DFT-PBEsol gives fcc Rh symmetric tilt Σ5 (310)/[001] GB with Nb solute (Γ = 1/0.91 atoms/nm²) (remark: only its sign in r2SCAN was checked against measurements) a Rice-Wang change in work of separation per solute atom, solute at its most stable site on either fracture surface (negative if embrittling) of -0.14 eV.

HSE06 ΔSCF on r2SCAN+rVV10 geometries gives a surface Al atom (bonded to 3 N and F; 1.8 Å below the adsorbate-free surface's top heavy atom) beside intact adsorbed HCl on AlN(0001) with 3/4 ML of F (1 ML = one per top-layer Al atom) (at a coverage of 1.00/nm²) (remark: its lab check passed, but had no case like this; the slab has an unscreened polarization field; the slab's own field lowers the top's lines by roughly 0.55 eV against the substrate's; at best metastable, as a reacted form is lower; a bond of the surface opens) a binding energy offset of the aluminum 2p3/2 photoemission peak from the substrate's own peak of 1.14 eV.